First-principles data

Crystal; System; Theory; Effective coordination number of Ta; Average bond length of Ta [Å]; Effective coordination number of O; Average bond length of O [Å]
P42/nmc tetragonal Hf₀.₅Zr₀.₅O₂ containing 3.12% gallium and 3.12% tantalum on the metal sites; stress-free, Hf₁₅Zr₁₅GaTaO₆₄ SQS supercell, one configuration; r2SCAN+rVV10; 5.8; 2.011; 3.2; 2.123